Simulation summary

Crystal & Symmetry & Theory & Result \\
\hline
ordered Cs1.5Rb0.5CdSn & Pm, no. 6 & r2SCAN & n-type DOS effective mass 0.65 mₑ; effective density of states in the conduction band at 300 K 1.3e+19 cm⁻³; CB1–CB2 separation 0.50 eV; effective hole mass 1.9 mₑ; m*_DOS,h 3.0 mₑ; hole effective density of states (Nv) at 300 K 1.3e+20 cm⁻³ \\
Fe2Sn(PO4)3 & R-3c & r²SCAN+U & n-type DOS effective mass 2.2 mₑ; effective density of states in the conduction band at 300 K 8.4e+19 cm⁻³; separation between the lowest conduction band and the next one of the same spin 0.53 eV; effective hole mass 4.3 mₑ; m*_DOS,h 3.4 mₑ; hole effective density of states (Nv) at 300 K 1.6e+20 cm⁻³ \\
CsRbZrCl6 & P-31c, no. 163 & r²SCAN+rVV10 & n-type DOS effective mass 14 mₑ; effective density of states in the conduction band at 300 K 1.2e+21 cm⁻³; CB1–CB2 separation 0.00 eV; effective hole mass 5.8 mₑ; m*_DOS,h 11 mₑ; hole effective density of states (Nv) at 300 K 8.7e+20 cm⁻³ \\
iron tetraphosphide & C2/c, no. 15 & r2SCAN & n-type DOS effective mass 2.1 mₑ; effective density of states in the conduction band at 300 K 7.8e+19 cm⁻³; CB1–CB2 separation 0.02 eV; effective hole mass 0.55 mₑ; m*_DOS,h 2.0 mₑ; hole effective density of states (Nv) at 300 K 7e+19 cm⁻³ \\